First-principles data

Within DD-PBE0 on HSE06 geometries, In on Ga's site next to a vacancy of Ga in wurtzite GaN [P63mc] (charge -2, spin 1/2, about Cs symmetry, nucleus: Ga with 4 N at 1.94 to 1.95 Å, 4.4 Å from the atom with the most spin, mean of 2 alike) (remark: rough, as it's sensitive to the k-mesh; the isotropic part lacks core polarization) is found to have an isotropic hyperfine parameter a(⁶⁹Ga) of -6.04 MHz and an anisotropic part (A∥ − a<sub>iso</sub>)/2 of the ⁶⁹Ga hyperfine interaction of 0.91 MHz.